Calculated properties

Formula & System & Method & Remark & Arrhenius E$_{des}$ for intact molecular desorption at 400 °C [eV] & Base-10 logarithm of the Arrhenius A factor for non-dissociative desorption in s⁻¹ at 400 °C & log10 of the rate constant for non-dissociative desorption in s⁻¹ at 250 °C & log10 of the rate constant for non-dissociative desorption in s⁻¹ at 400 °C & log10 of the rate constant for non-dissociative desorption in s⁻¹ at 550 °C \\
\hline
hydroxylated monoclinic HfO2(-111), with 2.3 terminal OH and 2.3 bridging OH per nm² & MoO2Cl2 adsorbed on a full inhibitor layer of (dimethylamino)trimethylsilane (bound by SiMe3(NMe2) + H* → SiC3H9* + C2H7N; 3.1 per nm²), less one molecule per cell,, 1.31 nm² cell & transition-state theory on r2SCAN+rVV10 & not checked against measurements; the reference layer relaxed to a lower form; with estimated vibrations & 1.93 & 17.1 & -1.6 & 2.6 & 5.2 \\